First-principles data

- monoclinic KNaIn2I2Br2 in P2/m: HSE (remark: doubtful: the cell and its end members may not have kept one structure) energy of mixing from KNaIn2I4 and KNaIn2Br4 in the P2/m structure 8.363 meV/atom